DFT (r2SCAN) gives MoErC2 in #62 a DOS(EF) of 0.35 per eV per atom.